Calculated properties

When BiCr3Se6 (C2/m) (element: Cr) is calculated with r²SCAN+U+V (U and V by linear response), the band gap by r2SCAN+U+V is 0.31 eV.